First-principles data

At the r²SCAN+rVV10 level, an unsupported (110) thin film of fluorite-structured CeO2 (Fm-3m) with 8 cation layers (with 2 HCl taken up on each face per 42 Å² cell) (remark: not checked against measurements; sensitive to the arrangement of H) shows a mean bond length of Cl bound to 1 cation (at the face with the lower vacuum level) of 2.68 Å, a mean Bader charge of Cl bound to 1 cation (at the face with the lower vacuum level) of -0.66 e, an avg. Cl bond length (Cl CN = 3, lower-E_vac side) of 2.93 Å, a mean Bader (AIM) charge per Cl atom bonded to 3 cations at the face whose vacuum level lies lower of -0.67 e, an avg. O bond length (O CN = 3, lower-E_vac side) of 2.25 Å and a mean Bader (AIM) charge per O atom bonded to 3 cations at the face whose vacuum level lies lower of -1.12 e.